Calculated properties

single Sc atom on freestanding pristine monolayer MoSe2 in the 1H phase by r2SCAN+rVV10 (remark: this method missed its lab check) → penetration transition-state energy vs. free atom -0.85 eV, E_TS for penetration vs. bulk Sc 3.35 eV
one Ti atom on free-standing monolayer 1T-PtSe2 with two Se vacancies, one in each face and as close as they can be by RPBE on r2SCAN+rVV10 geometries (remark: the same calculation in r2SCAN+rVV10 missed its lab check; may not be converged) → penetration transition-state energy vs. free atom -5.42 eV
lone lithium atom on a free-standing one-layer 1H-WSe2 membrane with one vacant Se column (two Se atoms missing) by rev-vdW-DF2 on r2SCAN+rVV10 geometries (remark: the same calculation in r2SCAN+rVV10 missed its lab check; the path crosses beside the opening) → penetration transition-state energy vs. free atom 1.35 eV, ΔE_TS for passing through the sheet (ref. adatom on pristine sheet) 2.38 eV
Cr adatom on free-standing DV-graphene with 4 rim C atoms exchanged for O by r2SCAN+rVV10 (remark: this method missed its lab check; may not be converged) → penetration transition-state energy vs. free atom -0.45 eV, E_TS for penetration vs. bulk Cr 3.29 eV, ΔE_TS for passing through the sheet (ref. adatom on pristine sheet) -0.04 eV
one In atom on free-standing monolayer 1H-TaS2 with one Ta vacancy by rev-vdW-DF2 (remark: the same calculation in r2SCAN+rVV10 missed its lab check; the highest hop lies on one face, not in the crossing) → penetration transition-state energy vs. free atom -2.71 eV, E_TS for penetration vs. bulk In -0.28 eV, ΔE_TS for passing through the sheet (ref. adatom on pristine sheet) 0.48 eV
one Ta atom on free-standing monolayer 1T-PtS2 with one S vacancy in the upper face by r2SCAN+rVV10 (remark: this method missed its lab check; may not be converged) → penetration transition-state energy vs. free atom -4.41 eV, E_TS for penetration vs. bulk Ta 3.89 eV
lone W adatom on a suspended 1H-MoS2 sheet, one layer thick, where the three S columns around one ring are vacant by RPBE on r2SCAN+rVV10 geometries (remark: the same calculation in r2SCAN+rVV10 missed its lab check; may not be converged) → penetration transition-state energy vs. free atom -4.11 eV, ΔE_TS for passing through the sheet (ref. adatom on pristine sheet) -2.80 eV
one Ir atom on free-standing monolayer 1H-WSe2 with two neighbouring empty Se columns by rev-vdW-DF2 on r2SCAN+rVV10 geometries (remark: the same calculation in r2SCAN+rVV10 missed its lab check; the top is a crossing of two electronic states) → penetration transition-state energy vs. free atom -6.13 eV, ΔE_TS for passing through the sheet (ref. adatom on pristine sheet) -3.31 eV
single W atom on free-standing graphene with a six-atom vacancy (one ring removed) whose 6 edge atoms are each terminated by one H by r2SCAN+rVV10 (remark: this method missed its lab check) → penetration transition-state energy vs. free atom -0.72 eV, E_TS for penetration vs. bulk W 7.64 eV, ΔE_TS for passing through the sheet (ref. adatom on pristine sheet) -0.13 eV
one Ti atom on free-standing pristine monolayer 1H-MoS2, at 6% biaxial tension by RPBE on r2SCAN+rVV10 geometries (remark: the same calculation in r2SCAN+rVV10 missed its lab check; may not be converged; the highest hop lies on one face, not in the crossing) → penetration transition-state energy vs. free atom -2.17 eV
one F atom on free-standing graphene with a six-atom hole (one ring) whose 6 rim atoms each carry one H by rev-vdW-DF2 on r2SCAN+rVV10 geometries (remark: r2SCAN+rVV10 missed the one such barrier measured; the top is no saddle, but the path's highest minimum; partly strain, at r2SCAN+rVV10's lattice constant) → energy of the membrane-crossing transition state relative to the separated atom and sheet -2.99 eV, energy relative to ½ F2 (at the transition state for passing through) -1.82 eV
single Ti atom on freestanding pristine monolayer GaSe by RPBE on r2SCAN+rVV10 geometries (remark: the same calculation in r2SCAN+rVV10 missed its lab check; the highest hop lies on one face, not in the crossing) → penetration transition-state energy vs. free atom -1.01 eV
isolated Ti atom on suspended defect-free single-layer 2H-WSe2, strained 6% biaxially in tension by r2SCAN+rVV10 (remark: this method missed its lab check; may not be converged; the highest hop lies on one face, not in the crossing) → penetration transition-state energy vs. free atom -1.76 eV, E_TS for penetration vs. bulk Ti 3.12 eV
isolated Fe atom on defective free-standing ML 1T-PtSe2 (one V_Se, upper Se sublayer) by r2SCAN+rVV10 (remark: this method missed its lab check; an electronic state is unsure) → penetration transition-state energy vs. free atom -2.69 eV, E_TS for penetration vs. bulk Fe 2.19 eV, ΔE_TS for passing through the sheet (ref. adatom on pristine sheet) -0.52 eV
isolated Ni atom on a suspended pristine 1T-HfSe2 monolayer by rev-vdW-DF2 on r2SCAN+rVV10 geometries (remark: the same calculation in r2SCAN+rVV10 missed its lab check; may not be converged) → penetration transition-state energy vs. free atom -2.71 eV
one W atom on free-standing monolayer h-BN with a single B vacancy whose 3 rim atoms are replaced by O by r2SCAN+rVV10 (remark: this method missed its lab check; the top is a crossing of two electronic states) → penetration transition-state energy vs. free atom 1.86 eV, E_TS for penetration vs. bulk W 10.22 eV, ΔE_TS for passing through the sheet (ref. adatom on pristine sheet) 2.20 eV
Ru adatom on free-standing 1T-phase PtSe2 monolayer with a single Pt monovacancy by HSE06+rVV10 on r2SCAN+rVV10 geometries (remark: the same calculation in r2SCAN+rVV10 missed its lab check) → penetration transition-state energy vs. free atom -2.25 eV, ΔE_TS for passing through the sheet (ref. adatom on pristine sheet) 0.29 eV
one Ag atom on free-standing pristine monolayer 1T-ZrS2 by HSE06+rVV10 on r2SCAN+rVV10 geometries (remark: the same calculation in r2SCAN+rVV10 missed its lab check; may not be converged) → penetration transition-state energy vs. free atom 1.43 eV
one Ru atom on free-standing 1H-MoS2 single layer with one column of S (upper and lower) substituted by O by HSE06+rVV10 on r2SCAN+rVV10 geometries (remark: the same calculation in r2SCAN+rVV10 missed its lab check) → penetration transition-state energy vs. free atom 0.23 eV, ΔE_TS for passing through the sheet (ref. adatom on pristine sheet) 2.73 eV
single Sn atom on freestanding pristine monolayer MoTe2 in the 1H phase by RPBE on r2SCAN+rVV10 geometries (remark: the same calculation in r2SCAN+rVV10 missed its lab check; the top is a crossing of two electronic states) → penetration transition-state energy vs. free atom 1.83 eV
one Mo atom on free-standing monolayer 1H-MoSe2 with a vacancy of one Mo and three of its Se neighbours (cut from the upper face) by r2SCAN+rVV10 (remark: this method missed its lab check; a lower path may be missing) → penetration transition-state energy vs. free atom -5.33 eV, E_TS for penetration vs. bulk Mo 0.66 eV, ΔE_TS for passing through the sheet (ref. adatom on pristine sheet) -4.36 eV
single Mn atom on Te-deficient freestanding monolayer 1H-MoTe2, one Te atom removed from the top surface by RPBE on r2SCAN+rVV10 geometries (remark: the same calculation in r2SCAN+rVV10 missed its lab check; the path didn't fully converge) → penetration transition-state energy vs. free atom -1.39 eV, ΔE_TS for passing through the sheet (ref. adatom on pristine sheet) -1.22 eV
one Nb atom on free-standing pristine monolayer 1T-TiS2 by RPBE on r2SCAN+rVV10 geometries (remark: the same calculation in r2SCAN+rVV10 missed its lab check) → penetration transition-state energy vs. free atom -4.30 eV
one W atom on free-standing monolayer 1H-MoSe2 with O in place of one Se of the upper face by r2SCAN+rVV10 (remark: this method missed its lab check; the top is a crossing of two electronic states) → penetration transition-state energy vs. free atom -1.42 eV, E_TS for penetration vs. bulk W 6.94 eV, ΔE_TS for passing through the sheet (ref. adatom on pristine sheet) 0.17 eV